Computed values

- α-cristobalite SiO₂(101) surface with 4.9 single silanol groups per nm², band of the C-C stretch of CH3 bonded to C (mixed with the rock of CH3 bonded to C; the higher in wavenumber of 2 such; one mode per cell) at the reacting site after the step O-HfCl3* + iPrOH → O-HfCl2(OiPr)* + HCl (earlier: HfCl4 binds at O-H and loses Cl as HCl), 1.6 nm² cell: rev-vdW-DF2 (remark: the product may have lower forms) mean length of the stretching bonds 1.523 Å